When NbNiAl2 (P4/mmm) is calculated with PET-OMat-S (machine-learned potential), the Hill-averaged shear modulus GH is 86.63 GPa, the Young's modulus (Voigt–Reuss–Hill average) is 219.0 GPa, the elastic modulus C11 is 286.3 GPa, the elastic modulus C12 is 72.55 GPa, the elastic modulus C13 is 116.2 GPa and the elastic modulus C33 is 211.1 GPa.